First-principles data

| Compound | Space group | Functional | Remark | ΔE_mix vs. C2/m Ba2Ag5BiS6 and C2/m Ba2Ag5BiSe6 [meV atom⁻¹] |
|---|---|---|---|---|
| BiAg5Ba2Se3S3 | Cm | optB86b-vdW | doubtful: it includes the strain energy of another functional's geometry | 7.471 |